an O vacancy near the interface of amorphous HfO2 on amorphous In2O3, 1.0 Å into the amorphous HfO2 from interface 1, total charge 0, reaction: the O vacancy + H2 → 2 H on its cations by HSE06 hybrid DFT (remark: one path at one site in one model; an end point may not be fully relaxed; may include a change elsewhere in the stack; not checked against measurements) → energy of the final state relative to the neutral site alone and H2 in the gas -0.23 eV
bare (100) face of TiN, reaction [C5HF6O2]* + Ru(tmm)(CO)3 → [C5HF6O2]Ru(tmm)(CO)2* + CO (Ru(tmm)(CO)3 = tricarbonyl(trimethylenemethane)ruthenium) at a full inhibitor layer of hexafluoroacetylacetone (enol) (bound by Hhfac → C5HO2F6* + ½ H2; 2.8 per nm²), 1.78 nm² cell, gas at 10 Pa by transition-state theory on r2SCAN+rVV10 (remark: not checked against measurements; from a constrained structure, not a true saddle; its electronic state is in doubt; with estimated vibrations) → log10 of the prefactor of the reaction from the adsorbed state in s⁻¹ (250 °C) 11.3, log10 of the rate constant of the reaction from the adsorbed state in s⁻¹ (250 °C) -41.4